Relaxed structures from a DFT study of these cases:
- tetrakis(dimethylamido)hafnium adsorbed on a full inhibitor layer of imidazole (bound by imidazole + OH* → C3H3N2* + H2O; 3.3 per nm²) on amorphous HfO2 with 6.7 OH per nm²
- the reaction O-H* + Hf(NMe2)4 → O-Hf(NMe2)3* + HNMe2 (Hf(NMe2)4 = tetrakis(dimethylamido)hafnium) at a full inhibitor layer of imidazole (bound by imidazole + OH* → C3H3N2* + H2O; 3.3 per nm²) on amorphous HfO2 with 6.7 OH per nm²
- the reaction Hf(NMe2)4 → HfC8H24N4(H)* (in which the surface's O-H bond parts, with what it took from the surface in brackets; Hf(NMe2)4 = tetrakis(dimethylamido)hafnium) at a full inhibitor layer of imidazole (bound by imidazole + OH* → C3H3N2* + H2O; 3.3 per nm²) on amorphous HfO2 with 6.7 OH per nm²
- the reaction [C3H3N2]H* + Hf(NMe2)4 → [C3H3N2]Hf(NMe2)3* + HNMe2 (Hf(NMe2)4 = tetrakis(dimethylamido)hafnium) at a full inhibitor layer of imidazole (bound by imidazole + OH* → C3H3N2* + H2O; 3.3 per nm²) on amorphous HfO2 with 6.7 OH per nm²
- tetrakis(dimethylamido)hafnium adsorbed on a full inhibitor layer of imidazole (bound by imidazole + OH* → C3H3N2* + H2O; 3.3 per nm²), less one molecule per cell, on amorphous HfO2 with 6.7 OH per nm²
- the reaction Hf(NMe2)4 → HfC8H24N4(H)* (in which the surface's O-H bond parts, with what it took from the surface in brackets; Hf(NMe2)4 = tetrakis(dimethylamido)hafnium) at a full inhibitor layer of imidazole (bound by imidazole + OH* → C3H3N2* + H2O; 3.3 per nm²), less one molecule per cell, on amorphous HfO2 with 6.7 OH per nm²
- the reaction O-H* + Hf(NMe2)4 → O-Hf(NMe2)3* + HNMe2 (Hf(NMe2)4 = tetrakis(dimethylamido)hafnium) at a full inhibitor layer of imidazole (bound by imidazole + OH* → C3H3N2* + H2O; 3.3 per nm²), less one molecule per cell, on amorphous HfO2 with 6.7 OH per nm²
- the reaction [C3H3N2]H* + Hf(NMe2)4 → [C3H3N2]Hf(NMe2)3* + HNMe2 (Hf(NMe2)4 = tetrakis(dimethylamido)hafnium) at a full inhibitor layer of imidazole (bound by imidazole + OH* → C3H3N2* + H2O; 3.3 per nm²), less one molecule per cell, on amorphous HfO2 with 6.7 OH per nm²

They can include metastable forms and reference structures, such as a clean host or a free molecule. Learned potentials proposed many of the starting structures, and made any amorphous part.

A slab (C20H46Hf29N12O59), relaxed in r2SCAN+rVV10 with the first 49 atoms held:
166
Lattice="11.0452 0 0 -0.3012 10.8186 0 0 0 32.5" pbc="T T F"
H 3.936 6.808 6
O 4.147 7.473 6.655
H 0.503 1.544 7.021
H 2.618 3.776 7.005
O 1.034 0.885 7.479
O 1.971 3.436 7.627
H 6.892 8.544 7.691
O 1.544 9.102 7.869
O 9.528 8.735 8.066
Hf 3.057 7.979 8.209
H 4.377 10.627 8.22
O 2.018 6.307 8.3
O 4.565 9.685 8.312
O 6.901 8.257 8.61
Hf -0.088 9.996 8.559
O 10.165 4.413 8.75
Hf 2.333 1.742 8.914
O 4.261 1.958 8.916
Hf 1.026 4.792 8.981
H 6.879 6.044 8.958
O 9.872 0.572 9.287
O 6.962 5.309 9.578
O 7.571 2.533 9.751
Hf 8.725 8.243 9.782
O 1.72 0.124 9.932
Hf 5.617 9.168 10.042
O 1.548 3.061 10.13
Hf 8.717 4.309 10.109
O 3.958 7.954 10.117
Hf 5.618 2.347 10.356
O 9.403 6.454 10.389
O 10.53 9.066 10.431
O 5.564 0.263 10.567
Hf 8.797 1.012 10.78
O 7.66 9.826 10.836
O 0.983 5.385 10.872
O 5.046 4.194 10.951
O 6.887 7.56 10.973
O 9.74 2.813 11.216
Hf 6.206 5.764 11.69
O 1.466 8.172 11.661
Hf 0.733 10.249 11.7
Hf -0.152 6.857 11.828
Hf 0.517 3.438 11.92
O 7.726 4.499 11.956
O 4.279 2.079 12.061
O 6.846 1.814 12.203
Hf 3.387 7.977 12.179
O 5.192 9.052 12.168
O 9.947 0.174 12.266
O 0.982 1.476 12.333
O 4.188 6.126 12.351
O 10.278 5.029 12.581
O 2.799 10.203 12.571
Hf 5.149 0.299 12.652
Hf 4.061 3.971 12.847
O 9.397 8.108 12.795
Hf 7.378 8.695 12.753
O 2.09 3.952 13.123
O 6.772 6.875 13.461
O 6.692 10.458 13.515
Hf 7.481 3.149 13.573
O 5.82 4.336 13.67
O 0.432 9.906 13.71
O 0.4 6.856 13.88
Hf 10.77 1.067 13.977
O -0.044 3.15 14.182
O 3.027 8.118 14.235
O 8.847 1.751 14.296
O 4.472 0.015 14.621
Hf 10.303 5.146 14.562
Hf 10.165 8.599 14.739
Hf 2.213 10.066 14.744
O 8.314 4.73 14.804
O 3.886 2.737 14.867
O 7.913 8.721 14.882
O 1.566 1.215 15.031
O 6.494 1.908 14.976
H 5.746 5.022 15.032
O 3.272 5.148 15.016
Hf 1.899 3.311 15.081
Hf 7.906 0.148 15.169
Hf 7.545 6.62 15.332
Hf 1.98 6.82 15.406
O 9.612 10.518 15.366
O 9.547 6.814 15.581
O 0.84 5.025 15.778
O 0.967 8.614 15.812
O 5.853 5.509 15.94
Hf 4.881 1.425 15.96
H 9.325 3.219 16.526
O 6.564 0.154 16.731
Hf 4.073 5.031 16.877
N 2.803 10.733 16.9
H 10.812 2.46 17.119
O 2.633 3.473 17.126
O 3.075 6.684 17.058
H 4.35 9.299 17.258
H 1.304 0.985 17.407
C 9.755 2.683 17.392
N 7.472 7.348 17.423
H 9.245 1.714 17.464
H 6.25 10.363 17.51
H 7.283 3.981 17.628
H 5.359 7.635 17.563
C 2.062 0.3 17.741
N 5.325 3.12 17.712
C 3.49 9.809 17.658
H 1.973 3.629 17.815
H 9.914 5.349 17.805
H 9.532 7.809 17.857
C 6.347 7.961 17.864
C 8.497 8.073 18.006
C 6.62 3.261 18.083
H 0.359 4.577 18.331
C 4.857 2.071 18.522
H 3.808 1.801 18.56
N 9.641 3.405 18.614
C 10.33 4.671 18.569
N 6.562 9.008 18.654
C 7.934 9.07 18.755
N 2.996 9.611 18.859
C 1.896 10.437 18.915
N 6.996 2.43 19.057
H 3.357 7.448 19.11
N 4.146 5.437 19.203
C 5.898 1.653 19.311
H 0.847 2.612 19.449
H 8.419 9.825 19.358
H 10.268 5.185 19.535
H 7.91 5.713 19.59
C 3.735 6.613 19.678
H 1.269 10.485 19.792
H 5.925 0.847 20.025
H 4.934 3.702 20.224
C 4.551 4.702 20.305
C 1.014 2.764 20.518
Hf 8.861 2.948 20.501
H 1.593 3.696 20.655
C 7.886 5.861 20.672
H 1.666 1.945 20.865
H 6.921 6.333 20.911
H 8.672 6.591 20.924
N 3.863 6.642 21.009
N 10.801 2.779 21.225
N 8.051 4.607 21.38
C 4.374 5.438 21.434
H 9.915 0.153 21.48
H 3.644 7.446 21.575
N 8.21 1.353 21.668
H 8.106 10.057 21.709
C 8.95 0.155 21.992
H 6.379 2.277 22.141
H 6.319 0.504 22.165
C 6.955 1.379 22.386
H 4.561 5.217 22.469
C -0.006 2.76 22.653
C 7.941 4.796 22.809
H 0.584 1.879 22.957
H 0.551 3.65 22.991
H 9.149 0.082 23.075
H 6.964 5.229 23.079
H 10.097 2.726 23.205
H 8.71 5.482 23.197
H 8.04 3.847 23.339
H 7.113 1.377 23.478

A slab (C20H46Hf29N12O59), relaxed in r2SCAN+rVV10 with the first 49 atoms held:
166
Lattice="11.0452 0 0 -0.3012 10.8186 0 0 0 32.5" pbc="T T F"
H 3.936 6.808 6
O 4.147 7.473 6.655
H 0.503 1.544 7.021
H 2.618 3.776 7.005
O 1.034 0.885 7.479
O 1.971 3.436 7.627
H 6.892 8.544 7.691
O 1.544 9.102 7.869
O 9.528 8.735 8.066
Hf 3.057 7.979 8.209
H 4.377 10.627 8.22
O 2.018 6.307 8.3
O 4.565 9.685 8.312
O 6.901 8.257 8.61
Hf -0.088 9.996 8.559
O 10.165 4.413 8.75
Hf 2.333 1.742 8.914
O 4.261 1.958 8.916
Hf 1.026 4.792 8.981
H 6.879 6.044 8.958
O 9.872 0.572 9.287
O 6.962 5.309 9.578
O 7.571 2.533 9.751
Hf 8.725 8.243 9.782
O 1.72 0.124 9.932
Hf 5.617 9.168 10.042
O 1.548 3.061 10.13
Hf 8.717 4.309 10.109
O 3.958 7.954 10.117
Hf 5.618 2.347 10.356
O 9.403 6.454 10.389
O 10.53 9.066 10.431
O 5.564 0.263 10.567
Hf 8.797 1.012 10.78
O 7.66 9.826 10.836
O 0.983 5.385 10.872
O 5.046 4.194 10.951
O 6.887 7.56 10.973
O 9.74 2.813 11.216
Hf 6.206 5.764 11.69
O 1.466 8.172 11.661
Hf 0.733 10.249 11.7
Hf -0.152 6.857 11.828
Hf 0.517 3.438 11.92
O 7.726 4.499 11.956
O 4.279 2.079 12.061
O 6.846 1.814 12.203
Hf 3.387 7.977 12.179
O 5.192 9.052 12.168
O 9.954 0.182 12.267
O 0.99 1.483 12.343
O 4.185 6.127 12.349
Hf 5.148 0.298 12.645
O 10.285 5.031 12.593
O 2.798 10.204 12.569
Hf 7.379 8.689 12.75
Hf 4.054 3.964 12.836
O 9.395 8.109 12.799
O 2.082 3.977 13.125
O 6.765 6.879 13.459
O 6.7 10.46 13.495
Hf 7.484 3.156 13.576
O 5.819 4.329 13.642
O 0.436 9.912 13.711
O 0.389 6.867 13.89
Hf 10.783 1.073 13.988
O -0.036 3.157 14.207
O 3.031 8.122 14.232
O 8.857 1.761 14.299
O 4.476 0.027 14.611
Hf 10.3 5.156 14.579
Hf 10.174 8.595 14.746
Hf 2.217 10.069 14.743
O 3.89 2.728 14.807
O 8.308 4.746 14.799
O 7.91 8.725 14.892
O 6.511 1.901 15.007
H 5.709 5.039 14.974
O 3.274 5.141 15.045
Hf 7.911 0.146 15.145
O 1.577 1.216 15.051
Hf 1.909 3.333 15.086
Hf 7.534 6.64 15.343
Hf 1.988 6.822 15.409
O 9.614 10.517 15.368
O 9.543 6.828 15.619
O 0.848 5.042 15.791
O 0.975 8.625 15.811
Hf 4.857 1.449 15.941
O 5.826 5.526 15.872
O 6.541 0.06 16.681
H 9.657 3.791 16.767
Hf 4.104 5.081 16.908
N 2.867 10.721 16.903
O 2.716 3.452 17.096
O 3.072 6.721 17.059
H -0.017 2.736 17.155
H 4.369 9.216 17.167
H 9.37 2.159 17.367
H 6.244 10.272 17.43
H 1.404 0.995 17.487
C 10.012 3.035 17.495
N 7.315 7.171 17.465
H 7.374 4.043 17.551
C 3.549 9.755 17.616
N 5.411 3.2 17.691
C 2.158 0.287 17.784
H 2.096 3.559 17.831
H 5.215 7.492 17.794
C 6.728 3.303 17.999
H 8.677 0.341 18.118
H 9.355 6.917 18.081
H 10.812 5.374 18.246
C 6.196 7.344 18.229
C 8.331 7.047 18.389
C 4.967 2.125 18.478
H 3.917 1.878 18.575
H 9.435 9.866 18.701
N 9.993 3.514 18.84
N 3.084 9.535 18.824
N 7.145 2.412 18.899
C 2.01 10.389 18.935
C 8.547 10.47 18.948
H 0.922 4.287 19.024
C 10.907 4.613 19.032
H 7.695 9.768 18.993
C 6.044 1.657 19.192
N 3.928 5.323 19.237
H 2.925 7.222 19.164
N 6.422 7.34 19.535
C 7.771 7.148 19.639
C 3.383 6.432 19.734
H 1.407 10.428 19.83
H 6.093 0.83 19.885
H 0.986 2.053 19.992
H 10.75 5.088 20.002
N 9.017 0.386 20.178
H 5.021 3.731 20.212
C 4.488 4.658 20.315
Hf 9.103 2.426 20.384
H 8.265 7.109 20.597
C 1.038 2.251 21.068
N 3.556 6.478 21.058
H 9.901 9.693 21.076
H 1.763 3.069 21.225
C 9.015 10.316 21.283
H 1.47 1.355 21.546
C 4.261 5.369 21.452
H 8.181 9.628 21.489
N 10.776 2.568 21.598
H 3.305 7.267 21.63
H 8.806 5.086 21.708
N 7.857 3.223 21.796
H 7.057 5.19 21.923
H 9.518 0.071 22.192
C 7.949 4.608 22.196
H 6.878 1.434 22.279
H 5.839 2.863 22.359
C 6.863 2.496 22.544
H 4.537 5.189 22.476
C 10.863 2.814 23.018
H 0.492 3.657 23.248
H 8.098 4.707 23.284
H 9.879 3.043 23.428
H 0.217 1.941 23.562
H 7.035 2.568 23.631

A slab (C20H46Hf29N12O59), relaxed in r2SCAN+rVV10 with the first 49 atoms held:
166
Lattice="11.0452 0 0 -0.3012 10.8186 0 0 0 32.5" pbc="T T F"
H 3.936 6.808 6
O 4.147 7.473 6.655
H 0.503 1.544 7.021
H 2.618 3.776 7.005
O 1.034 0.885 7.479
O 1.971 3.436 7.627
H 6.892 8.544 7.691
O 1.544 9.102 7.869
O 9.528 8.735 8.066
Hf 3.057 7.979 8.209
H 4.377 10.627 8.22
O 2.018 6.307 8.3
O 4.565 9.685 8.312
O 6.901 8.257 8.61
Hf -0.088 9.996 8.559
O 10.165 4.413 8.75
Hf 2.333 1.742 8.914
O 4.261 1.958 8.916
Hf 1.026 4.792 8.981
H 6.879 6.044 8.958
O 9.872 0.572 9.287
O 6.962 5.309 9.578
O 7.571 2.533 9.751
Hf 8.725 8.243 9.782
O 1.72 0.124 9.932
Hf 5.617 9.168 10.042
O 1.548 3.061 10.13
Hf 8.717 4.309 10.109
O 3.958 7.954 10.117
Hf 5.618 2.347 10.356
O 9.403 6.454 10.389
O 10.53 9.066 10.431
O 5.564 0.263 10.567
Hf 8.797 1.012 10.78
O 7.66 9.826 10.836
O 0.983 5.385 10.872
O 5.046 4.194 10.951
O 6.887 7.56 10.973
O 9.74 2.813 11.216
Hf 6.206 5.764 11.69
O 1.466 8.172 11.661
Hf 0.733 10.249 11.7
Hf -0.152 6.857 11.828
Hf 0.517 3.438 11.92
O 7.726 4.499 11.956
O 4.279 2.079 12.061
O 6.846 1.814 12.203
Hf 3.387 7.977 12.179
O 5.192 9.052 12.168
O 9.949 0.167 12.263
O 0.983 1.471 12.332
O 4.184 6.125 12.34
O 10.275 5.025 12.571
O 2.804 10.201 12.576
Hf 5.14 0.298 12.656
Hf 4.057 3.989 12.842
O 9.398 8.107 12.799
Hf 7.378 8.696 12.757
O 2.09 3.924 13.128
O 6.776 6.871 13.456
O 6.679 10.452 13.529
Hf 7.48 3.144 13.566
O 5.82 4.336 13.655
O 0.437 9.904 13.713
O 0.405 6.841 13.871
Hf 10.77 1.058 13.973
O -0.053 3.137 14.175
O 3.039 8.124 14.242
O 8.842 1.738 14.28
O 4.462 0.038 14.638
Hf 10.3 5.132 14.551
Hf 10.166 8.599 14.745
O 8.321 4.705 14.81
Hf 2.216 10.055 14.758
O 7.914 8.716 14.893
O 1.568 1.21 15.041
O 6.485 1.921 14.965
O 3.893 2.774 14.962
H 5.75 5.021 14.993
O 3.293 5.182 14.956
Hf 1.896 3.295 15.086
Hf 7.902 0.155 15.177
Hf 7.557 6.599 15.324
Hf 1.971 6.795 15.377
O 9.611 10.517 15.369
O 9.558 6.802 15.564
O 0.83 5 15.767
O 0.968 8.603 15.806
O 5.859 5.499 15.907
Hf 4.909 1.422 15.996
H 9.261 2.737 16.578
O 6.589 0.234 16.764
Hf 4.084 4.997 16.835
N 2.792 10.693 16.942
H 10.924 2.485 17.12
O 2.564 3.541 17.149
O 2.948 6.554 17.077
H 5.438 7.763 17.292
H 1.259 0.899 17.409
C 9.862 2.409 17.447
N 7.505 7.263 17.423
H 4.43 9.391 17.386
H 6.308 10.395 17.537
H 9.671 1.342 17.613
H 7.349 3.641 17.617
H 9.283 5.004 17.598
N 5.286 3.076 17.743
H 1.848 3.888 17.699
C 6.415 8.018 17.679
C 2.057 0.282 17.778
C 3.553 9.887 17.76
H 9.55 7.564 18.024
C 6.592 3.07 18.132
C 8.537 7.93 18.06
H -0.132 4.805 18.24
C 9.851 4.579 18.445
N 6.659 9.096 18.414
H 3.6 2.035 18.647
C 4.667 2.197 18.643
N 9.593 3.173 18.623
C 8.013 9.041 18.663
N 4.655 5.78 18.998
H 3.106 7.265 19.002
N 3.115 9.789 18.998
C 1.968 10.55 19.008
N 6.836 2.303 19.195
H 8.494 9.818 19.242
H 9.561 5.146 19.336
H 0.907 3.022 19.403
C 4.006 6.865 19.426
C 5.626 1.731 19.499
H 6.516 4.903 19.695
C 5.791 5.693 19.79
H 1.37 10.653 19.9
H 5.506 1.011 20.289
N 4.674 7.459 20.413
Hf 8.971 2.491 20.475
C 1.077 3.058 20.481
H 1.857 2.315 20.718
H 1.501 4.045 20.74
C 5.819 6.742 20.659
H 4.426 8.383 20.737
H 10.918 0.163 21.034
H 9.629 9.505 21.003
N 8.854 0.519 21.135
N 10.89 2.786 21.178
H 7.076 9.806 21.175
H 6.541 7.043 21.395
C 9.713 10.518 21.43
H 6.821 0.586 21.691
N 8.082 3.852 21.734
C 7.373 10.725 21.708
H 9.717 5.164 21.836
H 6.321 2.722 21.98
H 8.158 5.917 22.21
C 8.751 4.997 22.314
C 6.835 3.582 22.419
H 6.138 4.431 22.355
H 9.848 10.388 22.516
C 0.084 2.674 22.602
H 0.794 1.864 22.836
H 7.54 10.452 22.763
H 0.506 3.601 23.023
H 10.198 2.462 23.136
H 8.931 4.86 23.393
H 6.992 3.367 23.487

A slab (C12H22Hf28N8O59), relaxed in r2SCAN+rVV10 with the first 49 atoms held:
129
Lattice="11.0452 0 0 -0.3012 10.8186 0 0 0 30" pbc="T T F"
H 3.936 6.808 6
O 4.147 7.473 6.655
H 0.503 1.544 7.021
H 2.618 3.776 7.005
O 1.034 0.885 7.479
O 1.971 3.436 7.627
H 6.892 8.544 7.691
O 1.544 9.102 7.87
O 9.528 8.735 8.066
Hf 3.057 7.979 8.209
H 4.377 10.627 8.22
O 2.018 6.307 8.3
O 4.565 9.685 8.312
O 6.901 8.257 8.61
Hf -0.088 9.996 8.559
O 10.165 4.413 8.75
Hf 2.333 1.742 8.914
O 4.261 1.958 8.916
Hf 1.026 4.792 8.981
H 6.879 6.044 8.958
O 9.872 0.572 9.287
O 6.962 5.309 9.578
O 7.571 2.533 9.751
Hf 8.725 8.243 9.782
O 1.72 0.124 9.932
Hf 5.617 9.168 10.042
O 1.548 3.061 10.13
Hf 8.717 4.309 10.109
O 3.958 7.954 10.117
Hf 5.618 2.347 10.356
O 9.403 6.454 10.389
O 10.53 9.066 10.431
O 5.564 0.263 10.567
Hf 8.797 1.012 10.78
O 7.66 9.826 10.836
O 0.983 5.385 10.872
O 5.046 4.194 10.951
O 6.887 7.56 10.973
O 9.74 2.813 11.216
Hf 6.206 5.764 11.69
O 1.466 8.172 11.661
Hf 0.733 10.249 11.7
Hf -0.152 6.857 11.828
Hf 0.517 3.438 11.92
O 7.726 4.499 11.956
O 4.279 2.079 12.061
O 6.846 1.814 12.203
Hf 3.387 7.977 12.179
O 5.192 9.052 12.168
O 9.933 0.177 12.276
O 0.977 1.473 12.335
O 4.188 6.127 12.343
O 10.275 5.027 12.575
O 2.794 10.199 12.57
Hf 5.149 0.302 12.662
Hf 7.385 8.692 12.75
Hf 4.057 3.98 12.841
O 9.404 8.109 12.8
O 2.087 3.94 13.119
O 6.79 6.869 13.451
O 6.694 10.449 13.51
Hf 7.476 3.144 13.571
O 5.821 4.342 13.656
O 0.432 9.909 13.713
O 0.409 6.84 13.879
Hf 10.763 1.064 13.981
O -0.05 3.145 14.18
O 3.027 8.123 14.246
O 8.844 1.762 14.331
O 4.45 0.024 14.622
Hf 10.3 5.139 14.556
Hf 10.17 8.606 14.749
O 8.321 4.714 14.824
Hf 2.213 10.063 14.754
O 6.461 1.881 14.916
O 3.88 2.761 14.898
O 7.915 8.716 14.892
O 1.557 1.219 15.047
H 5.734 5.08 14.958
O 3.269 5.185 14.962
Hf 1.898 3.306 15.074
Hf 7.892 0.149 15.169
Hf 7.563 6.62 15.328
Hf 1.966 6.808 15.4
O 9.606 10.517 15.369
O 9.566 6.811 15.576
O 0.816 4.995 15.799
O 0.969 8.621 15.814
O 5.835 5.564 15.871
Hf 4.883 1.429 15.98
O 6.537 0.161 16.712
Hf 4.092 5.014 16.824
H 7.341 3.734 17.049
N 2.828 10.77 16.951
O 2.591 3.526 17.141
O 2.961 6.579 17.096
H 5.449 7.783 17.344
H 1.335 1.047 17.427
N 7.513 7.273 17.439
H 4.372 9.349 17.367
H 6.284 10.387 17.519
N 5.35 3.143 17.582
C 6.72 3.157 17.72
H 1.871 3.878 17.681
C 6.428 8.02 17.739
C 3.508 9.866 17.743
C 2.087 0.366 17.78
H 9.564 7.542 18.038
C 8.551 7.907 18.097
N 6.678 9.068 18.515
C 4.934 2.263 18.595
N 7.179 2.407 18.702
H 3.887 2.089 18.796
C 8.033 8.992 18.752
N 3.009 9.703 18.948
N 4.67 5.698 18.988
C 1.91 10.533 18.971
H 3.278 7.333 19.074
C 6.064 1.834 19.25
H 8.538 9.724 19.364
C 4.117 6.803 19.486
H 6.406 4.577 19.621
C 5.764 5.423 19.792
H 1.272 10.601 19.84
H 6.129 1.133 20.067
N 4.807 7.23 20.546
C 5.866 6.378 20.756
H 4.634 8.12 20.986
H 6.585 6.526 21.541

A slab (C20H46Hf29N12O59), relaxed in r2SCAN+rVV10 with the first 49 atoms held:
166
Lattice="11.0452 0 0 -0.3012 10.8186 0 0 0 32.5" pbc="T T F"
H 3.936 6.808 6
O 4.147 7.473 6.655
H 0.503 1.544 7.021
H 2.618 3.776 7.005
O 1.034 0.885 7.479
O 1.971 3.436 7.627
H 6.892 8.544 7.691
O 1.544 9.102 7.869
O 9.528 8.735 8.066
Hf 3.057 7.979 8.209
H 4.377 10.627 8.22
O 2.018 6.307 8.3
O 4.565 9.685 8.312
O 6.901 8.257 8.61
Hf -0.088 9.996 8.559
O 10.165 4.413 8.75
Hf 2.333 1.742 8.914
O 4.261 1.958 8.916
Hf 1.026 4.792 8.981
H 6.879 6.044 8.958
O 9.872 0.572 9.287
O 6.962 5.309 9.578
O 7.571 2.533 9.751
Hf 8.725 8.243 9.782
O 1.72 0.124 9.932
Hf 5.617 9.168 10.042
O 1.548 3.061 10.13
Hf 8.717 4.309 10.109
O 3.958 7.954 10.117
Hf 5.618 2.347 10.356
O 9.403 6.454 10.389
O 10.53 9.066 10.431
O 5.564 0.263 10.567
Hf 8.797 1.012 10.78
O 7.66 9.826 10.836
O 0.983 5.385 10.872
O 5.046 4.194 10.951
O 6.887 7.56 10.973
O 9.74 2.813 11.216
Hf 6.206 5.764 11.69
O 1.466 8.172 11.661
Hf 0.733 10.249 11.7
Hf -0.152 6.857 11.828
Hf 0.517 3.438 11.92
O 7.726 4.499 11.956
O 4.279 2.079 12.061
O 6.846 1.814 12.203
Hf 3.387 7.977 12.179
O 5.192 9.052 12.168
O 9.928 0.179 12.279
O 0.968 1.472 12.334
O 4.176 6.119 12.348
O 10.272 5.028 12.564
O 2.785 10.194 12.563
Hf 5.16 0.309 12.651
Hf 7.381 8.695 12.742
Hf 4.034 3.986 12.847
O 9.398 8.099 12.782
O 2.073 3.902 13.178
O 6.77 6.868 13.453
O 6.696 10.455 13.496
Hf 7.464 3.14 13.579
O 5.801 4.316 13.662
O 0.427 9.907 13.706
O 0.402 6.861 13.877
Hf 10.767 1.076 13.983
O -0.057 3.158 14.21
O 3.037 8.122 14.243
O 8.84 1.754 14.322
Hf 10.288 5.148 14.537
O 4.439 0.039 14.587
Hf 10.162 8.591 14.725
Hf 2.207 10.07 14.723
O 8.31 4.711 14.825
O 7.914 8.719 14.849
O 6.465 1.863 14.932
O 1.574 1.212 15.05
O 3.865 2.789 15.009
H 5.723 5.057 15.044
O 3.259 5.174 15
Hf 7.898 0.131 15.156
Hf 1.879 3.318 15.204
Hf 7.525 6.612 15.318
Hf 1.987 6.817 15.414
O 9.608 10.5 15.354
O 9.534 6.812 15.583
O 0.802 5.074 15.779
O 0.966 8.619 15.813
O 5.843 5.526 15.943
Hf 4.874 1.398 15.981
H 10.634 1.632 16.581
O 6.513 0.071 16.678
H 10.619 3.41 16.767
Hf 4.019 4.892 16.869
N 2.909 10.733 16.919
H 7.307 3.67 17.016
H 4.306 9.127 17.036
O 2.985 6.558 17.137
C 10.336 2.465 17.235
H 9.24 2.444 17.297
O 2.461 3.636 17.32
N 7.461 7.512 17.344
H 5.361 7.674 17.5
C 3.461 9.612 17.493
H 6.209 10.328 17.486
H 1.492 1.047 17.568
N 5.345 3.059 17.613
C 6.714 3.064 17.688
H -0.103 5.879 17.659
H 9.495 8.079 17.738
C 2.147 0.217 17.761
C 6.321 8.031 17.835
C 8.456 8.245 17.959
H 0.227 7.465 18.375
N 10.939 2.349 18.532
C 4.967 2.14 18.601
N 7.209 2.275 18.623
H 2.067 6.188 18.6
C 0.086 6.402 18.596
N 2.858 9.211 18.591
N 6.489 9.014 18.717
H 10.555 0.289 18.769
C 7.857 9.142 18.803
C 1.833 10.107 18.761
H 3.927 1.979 18.851
N 4.864 5.622 18.977
C 6.119 1.684 19.196
N 1.31 5.881 19.237
H 3.657 7.412 19.153
C 10.352 1.246 19.273
H 9.265 1.369 19.339
Hf 1.268 3.588 19.342
H 10.281 6.278 19.264
H 8.314 9.877 19.448
H 6.517 4.337 19.528
C 4.418 6.743 19.539
H 9.268 3.983 19.626
H 1.136 10.01 19.578
C 5.953 5.227 19.737
H 6.219 0.944 19.977
H 10.756 1.202 20.286
H 1.669 7.616 20.395
C 1.469 6.551 20.543
N 2.572 2.728 20.636
N 5.148 7.047 20.619
C 9.535 4.104 20.677
H 3.654 4.528 20.755
C 6.147 6.113 20.75
N -0.094 3.899 20.892
H 1.62 0.89 20.973
H 9.209 5.111 21
H 4.597 3.098 21.136
H 2.288 6.111 21.111
H 0.551 6.418 21.113
H 5.097 7.939 21.082
H 3.372 0.849 21.173
C 3.601 3.549 21.235
C 2.472 1.465 21.327
H 8.929 3.381 21.25
H 6.884 6.154 21.532
H 3.413 3.71 22.309
C 0.186 3.982 22.307
H 2.356 1.617 22.411
H 1.249 3.852 22.51
H -0.122 4.95 22.742
H 10.682 3.208 22.869
